DFT results

With r2SCAN+rVV10, we obtain for the reaction Si-H* + SiH2I2 → Si-I* + SiH3I on 2×1-reconstructed Si(100) with both atoms of each dimer terminated by one H apiece (lateral cell area: 1.18 nm²) a d_TS(Si–I) of the bond formed in the reaction of 3.32 Å, a d_TS(Si–H) of the bond formed in the reaction of 1.57 Å, a d_TS(Si–H) of the bond cleaved in the reaction of 1.74 Å, a d_TS(Si–I) of the bond cleaved in the reaction of 2.94 Å, a lower bound on the imaginary frequency along the reaction coordinate at the transition state of 86 1/cm and a ZPE(TS) − ZPE(separated reactants) of -0.03 eV.